When amorphous In-Ga-O (In:Ga = 1:2) containing one interstitial H2 molecule is calculated with DD-PBE0 (remark: a learned potential made the glass; not checked against measurements), the standard deviation across sites adjoining voids of the lowest barrier height ΔE‡ for one-step conversion of H2 to M–H plus hydroxyl (net charge 0) is 0.19 eV and the SD of the minimum one-step H2 hopping barrier across sites bordering voids (charge state 0) is 0.55 eV.

When amorphous Ga-Zn-O (Ga:Zn = 5:1) containing one interstitial H2 molecule is calculated with r²SCAN (remark: a learned potential made the glass; not checked against measurements), the standard deviation across sites adjoining voids of the lowest barrier height ΔE‡ for one-step conversion of H2 to M–H plus hydroxyl (net charge 0) is 0.22 eV and the SD of the minimum one-step H2 hopping barrier across sites bordering voids (charge state 0) is 0.48 eV.

We ran DD-PBE0 on interstitial H2 in a-InGaZnO with In:Ga:Zn = 1:3:6 (remark: a learned potential made the glass; not checked against measurements) and found that its standard deviation across sites adjoining voids of the lowest barrier height ΔE‡ for one-step conversion of H2 to M–H plus hydroxyl (net charge 0) is 0.30 eV and its SD of the minimum one-step H2 hopping barrier across sites bordering voids (charge state 0) is 0.38 eV.

We ran r²SCAN on interstitial H2 in a-InGaZnO with In:Ga:Zn = 3:1:1 (remark: a learned potential made the glass; not checked against measurements) and found that its standard deviation across sites adjoining voids of the lowest barrier height ΔE‡ for one-step conversion of H2 to M–H plus hydroxyl (net charge 0) is 0.18 eV and its SD of the minimum one-step H2 hopping barrier across sites bordering voids (charge state 0) is 0.59 eV.

When an interstitial H2 molecule in amorphous In2O3 is calculated with HISS (remark: a learned potential made the glass; not checked against measurements), the SD of the minimum one-step H2 hopping barrier across sites bordering voids (charge state 0) is 0.41 eV and the standard deviation across sites adjoining voids of the lowest barrier height ΔE‡ for one-step conversion of H2 to M–H plus hydroxyl (net charge 0) is 0.08 eV.